{"compound": "orthorhombic CaZn3S2Se2", "space_group": "Amm2, no. 38", "method": "r2SCAN meta-GGA", "volume [Å³ per atom]": 23}
{"compound": "SrPbC4N4S4", "space_group": "C2", "method": "BEEF-vdW", "volume [Å³ per atom]": 20}
{"compound": "rhombohedral Sr3Zn3BiAs2H3", "space_group": "R3, no. 146", "method": "DFT (PBEsol)", "volume [Å³ per atom]": 19}
{"compound": "Ti7Cr", "space_group": "Cmmm", "method": "MS1", "volume [Å³ per atom]": 17}